First-principles data

| compound | symmetry | functional | remark | result |
|---|---|---|---|---|
| Ti6NbC | P-3m1 | r2SCAN meta-GGA | - | net spin moment 0.00 Bohr magnetons per atom |
| BaSrPd | P213 | a learned potential, which relaxed it where DFT didn't | - | volume V from ML-potential-only geometry optimization 37.86 Å³/atom; E_form (relaxed and evaluated with an ML potential) -0.394 eV/atom; distance to the convex hull for the structure optimised solely with a machine-learnt potential 46 meV per atom |
| HgMo3Te2Se4 | P-6m2 | r²SCAN+rVV10 | without LO-TO splitting | highest phonon wavenumber at q = 0 (without LO–TO splitting) 346 cm-1 |
| CsGaOCl2 | Pbcm | HSE06 hybrid DFT | - | calculated band gap Eg 5.55 eV |
| K2(NH3)H2 | Cm | optB86b-vdW | - | net spin moment 0.00 Bohr magnetons per atom |
| Li2HgAl | P4/mmm | r²SCAN, harmonic | - | r2SCAN wavenumber of the lowest Γ-point optical phonon (negative when imaginary) 72 cm-1; highest Γ-point phonon frequency without LO-TO splitting (r2SCAN) 401 cm-1; minimum r2SCAN phonon frequency at cell-doubling zone-boundary points (negative if imaginary) -137 cm-1; r²SCAN minimum phonon frequency (negative if imaginary, otherwise set to 0) -137 cm-1; maximum phonon frequency (r2SCAN) 406 cm-1 |
| BiScO3 | R3m | r2SCAN meta-GGA | without LO-TO splitting | highest phonon wavenumber at q = 0 (without LO–TO splitting) 617 cm-1 |
| K6ZrTi2O9 | Cm | r2SCAN meta-GGA | - | V/N 16.5 Å³/atom |